Computed values

According to DFT-r2SCAN, Nb2PtZn3 (space group P63/mmc) has a mean Bader basin volume (Nb) of 15.9 Å³, a mean Bader basin volume (Pt) of 20.7 Å³ and a mean Bader basin volume (Zn) of 12.6 Å³.